formula, space group, system, functional, ε⊥ (normal to the (0001) plane) [%]
trigonal ZrCaO₃, No. 156, (0001) in-plane biaxial strain of -2%, LDA, 2.228